DFT results

| crystal | symmetry | case | functional | remark | ΔE_sub [eV] |
|---|---|---|---|---|---|
| Zr2NbCN2 | Imm2 | Cl substituting for N (site 2 of 2), 1 in 10 | DFT (r2SCAN) | - | 3.8 |
| ferroelectric NaNO₂ | - | C at the N position (C_N), 1/8 substitution | MACE-MPA-0 (machine-learned potential) | - | -1.7 |
| GaSb | #156 | Cd at the Ga position (Cd_Ga), 1/18 substitution | DFT (PBE) | - | 0.5 |
| W3MoO12 | Amm2 | Cl substituting for O (site 4 of 5), 1 in 24 | DFT (PBEsol) | - | 2.1 |
| In2Al2AsSb3 | Pm | P substituting for As (site 1 of 2), 1 in 4 | r2SCAN+D3(BJ) | - | 0.0 |
| TaNbN₂ | #187 | Zr at the Nb position (Zr_Nb), 1/9 substitution | DFT (PBE) | - | -0.2 |
| TiMoS₄ | #187 | P at the S position (P_S) (next to 3 Mo), 1/16 substitution | r2SCAN+D3(BJ) | - | 1.8 |
| InAl₂P₂As | #44 | Cd at the In position (Cd_In), 1/5 substitution | DFT (PBEsol) | - | 0.8 |
| Au₄PbBi | #119 | In at the Bi position (In_Bi), -0.8% biaxial strain in the (001) plane, 1/4 doping | DFT-LDA | doubtful: it includes the strain energy of another functional's geometry | 0.1 |
| ZnTlGaO₄ | #160 | Cl at the O position (Cl_O) (next to 1 Ga), 1/16 substitution | WC | doubtful: it includes the strain energy of another functional's geometry | 2.4 |
| W2S3Se | C2/m | Bi substituting for W (next to 4 S and 2 Se), 1 in 8 | PBE+D3(BJ) | - | 6.0 |
| In₄SeS₃ | #6 | N at the Se position (N_Se), 1/4 substitution | DFT (PBEsol) | doubtful: it relaxed to a cell whose proportions differ from the given one's by over 8% | 2.7 |
| MgCdZnO₃ | #156 | Fe at the Zn position (Fe_Zn), 1/4 substitution | DFT (PBE) | - | 1.1 |
| Si₂CGe | #156 | Sn at the Ge position (Sn_Ge), 1/9 substitution | DFT (PBEsol) | - | 1.2 |
| Ba4Ta2O9 | P63/m | Ti substituting for Ta, 1 in 4 | DFT (r2SCAN) | - | 2.5 |
| W₃MoSe₈ | #187 | I at the Se position (I_Se) (site 2 of 4), 1/32 substitution | DFT (r2SCAN) | doubtful: it includes the strain energy of another functional's geometry | 2.2 |
| ScOs₂ | #194 | Hf at the Sc position (Hf_Sc), 1/12 substitution | WC | doubtful: it includes the strain energy of another functional's geometry | 0.0 |
| TiMoS₂Se₂ | #156 | P at the Se position (P_Se) (next to 3 Ti), 1/8 substitution | DFT-LDA | doubtful: it includes the strain energy of another functional's geometry | 1.8 |
| HfZr₂S₂Se₄ | #156 | As at the Se position (As_Se) (site 3 of 4), 1/16 substitution | PBE+D3(BJ) | - | 2.1 |
| GaB₂N₃ | #44 | S at the N position (S_N) (3-fold site), 1/15 substitution | DFT (r2SCAN) | - | 4.7 |
| delafossite CuAlO₂ | #166 | Li at the Cu position (Li_Cu), 1/7 substitution | DFT (r2SCAN) | - | -1.9 |
| Cd₃TeS₂ | #8 | I at the Te position (I_Te), 1/6 substitution | DFT (PBEsol) | - | 0.5 |
| Sn₄S₃Se₂Te₃ | #6 | Br at the Se position (Br_Se) (site 1 of 2), 1/4 substitution | DFT (r2SCAN) | doubtful: it includes the strain energy of another functional's geometry | -0.6 |
| CoP₃ skutterudite | - | Cu at the Co position (Cu_Co), 1/8 substitution | MACE-MPA-0 (machine-learned potential) | - | 2.3 |